Calculated properties

DFT (PBEsol) gives Al substituting for Fe (site 5 of 6) in Fe3CoPdNi (P4mm) (16.7% Al) a lattice parameter a of 2.655 angstrom, a c of 20.04 angstrom, a mean distance between the dopant and its 12 nearest neighbours of 2.525 angstrom and a relative change in mean atomic volume of 0.789 %.